Calculations on HgMg₇S₆Se₂ in P3m1 with PBEsol yield a volume of 23.8 Å³/atom.

With PET-OMat-S (machine-learned potential), we obtain for Ba5Mg in Cmmm a volume of 54.8 Å³/atom.